DFT results

| formula | system | theory | remark | C-H bond length (charge state 0) [Å] | harmonic C-H stretch wavenumber (charge state 0) [cm-1] | anharmonic C-H stretch wavenumber (charge state 0) [cm-1] | harmonic C-D stretch wavenumber (charge state 0) [cm-1] | anharmonic C-D stretch wavenumber (charge state 0) [cm-1] |
|---|---|---|---|---|---|---|---|---|
| C on N's site with added H near the interface of Si3N4 on the polar faces of GaN | 6.0 Å into the GaN from interface 2, the N face, (000-1), of GaN against Si3N4 | r²SCAN | one site in one model; this method missed its lab check | 1.096 | 2999 | 2866 | 2202 | 2130 |
| Si vacancy-H complex in the near-interface region of SiO2 on polar faces of 4H-SiC | 0.7 Å into the 4H-SiC from interface 1, the Si face, (0001), of 4H-SiC against SiO2 | r²SCAN | one site in one model; this method missed its lab check | 1.096 | 3006 | 2861 | 2207 | 2129 |